{"compound": "Mo3Si", "space_group": "Pm-3n", "system": "Cr3Si-type structure, in tension along [111], other stresses relaxed", "method": "DFT-r2SCAN", "min. Mo-Si distance at max. stress (neighbors defined at zero strain) [Å]": 2.64, "maximum Mo–Si bond length at peak stress (bonds as defined in the unstrained crystal) [Å]": 3.03, "smallest molybdenum–molybdenum separation at maximum stress between atoms that were neighbours at zero strain [Å]": 2.54, "longest Mo–Mo bond length at peak stress (bonds as defined in the unstrained crystal) [Å]": 2.54}